DFT results

LAK on r2SCAN geometries run on amorphous InGaZnO4 of low density (4.75 g/cm³), O atom (bonded to 1 Ga and 2 Zn; 3.95 Å from the defect) at an O vacancy (charge +2; the missing O was bonded to 1 In and 2 Ga; nearest metals In at 2.0 Å, Ga at 2.7 Å, Ga at 3.0 Å, Ga at 3.2 Å and Ga at 3.7 Å) (remark: such values missed their lab check; a learned potential made the glass; includes a lasting rearrangement of the glass) finished: quadrupole coupling C_Q of ¹⁷O = 3.61 MHz